Calculated properties

| compound | symmetry | theory | result |
|---|---|---|---|
| orthorhombic FrCoAlF₆ | Imma | r2SCAN+U shifted to the HSE06 gap | refractive index at 589 nm (along a) 1.51; refractive index at 589 nm (along b) 1.52; refractive index at 589 nm (along c) 1.51 |
| monoclinic Tl₃Pb₂SbS₆ | C2/m | r2SCAN shifted to the HSE06 gap with spin–orbit coupling | refractive index at 589 nm (at 34° from c) 3.16; refractive index at 589 nm (along b) 3.46; refractive index at 589 nm (at 17° from a) 3.54 |
| trigonal CsSrAsBr₆ | P312 | r2SCAN+rVV10 shifted to the HSE06 gap | refractive index at 589 nm (across c) 2.01; refractive index at 589 nm (along c) 1.99 |
| NpNF | Pmmn | r2SCAN shifted to the HSE06 gap | refractive index at 589 nm (along a) 3.52; refractive index at 589 nm (along b) 3.53; refractive index at 589 nm (along c) 2.74 |
| LiLa3GeS7 | P63 | r2SCAN shifted to the HSE06 gap | refractive index at 589 nm (across c) 2.65; refractive index at 589 nm (along c) 2.64 |
| triclinic C₂₀H₂₄N₄O₈ | P-1 | r2SCAN+rVV10 shifted to the HSE06 gap | refractive index at 589 nm (at 27° from a) 1.56; refractive index at 589 nm (perpendicular to the ac plane) 1.79; refractive index at 589 nm (at 31° from c) 1.98 |
| monoclinic Tl₂PaSb₂Se₆ | C2/m | r2SCAN+rVV10 shifted to the HSE06 gap | refractive index at 589 nm (at 40° from c) 3.18; refractive index at 589 nm (at 3° from b) 3.40; refractive index at 589 nm (at 23° from a) 3.53 |
| La2ZnIrO6 | P21/c | r2SCAN shifted to the HSE06 gap | refractive index at 589 nm (along b) 1.50; refractive index at 589 nm (at 8° from c) 1.72; refractive index at 589 nm (nearly perpendicular to the bc plane) 1.77 |
| orthorhombic YZnInTe₃ | Pnma | r2SCAN+rVV10 shifted to the HSE06 gap | refractive index at 589 nm (along a) 3.71; refractive index at 589 nm (along b) 3.94; refractive index at 589 nm (along c) 3.82 |
| monoclinic Sc(NH₃)(NH₂)F₂ | P2₁/c | r2SCAN+rVV10 shifted to the HSE06 gap | refractive index at 589 nm (at 17° from a) 1.58; refractive index at 589 nm (at 56° from c) 1.60; refractive index at 589 nm (along b) 1.60 |
| Tl2U3SbO12 | C2/m | r2SCAN+U shifted to the HSE06 gap | refractive index at 589 nm (at 12° from a) 2.04; refractive index at 589 nm (at 21° from c) 2.07; refractive index at 589 nm (along b) 2.07 |
| CaMn5Cl12 | C2/m | r2SCAN+U+rVV10 shifted to the HSE06 gap | refractive index at 589 nm (perpendicular to the ab plane) 1.79; refractive index at 589 nm (along a) 1.84; refractive index at 589 nm (along b) 1.84 |
| orthorhombic KCuMnS₂ | Cmme | r2SCAN shifted to the HSE06 gap | refractive index at 589 nm (along a) 2.49; refractive index at 589 nm (along b) 2.24; refractive index at 589 nm (along c) 2.38 |
| monoclinic InSb₂S₄F | C2/m | r2SCAN+rVV10 shifted to the HSE06 gap | refractive index at 589 nm (at 3° from c) 3.08; refractive index at 589 nm (nearly perpendicular to the bc plane) 3.73; refractive index at 589 nm (along b) 3.89 |
| tetragonal Ba₄Ga₂Te₂S₅ | P4/mbm | r2SCAN+rVV10 shifted to the HSE06 gap | refractive index at 589 nm (across c) 2.53; refractive index at 589 nm (along c) 2.63 |
| monoclinic Zn₂MnO₃ | Cc | r2SCAN+U shifted to the HSE06 gap | refractive index at 589 nm (nearly perpendicular to the bc plane) 2.15; refractive index at 589 nm (along b) 2.19; refractive index at 589 nm (at 5° from c) 2.26 |